Simulation summary

CaO:Sr (rock salt, 2 Sr_Ca in 16 f.u.), single SQS, relaxed to zero stress; r2SCAN+rVV10 (remark: not checked against measurements); energy relative to 0.875 rock-salt CaO + 0.125 rock-salt SrO: 31.2 meV per formula unit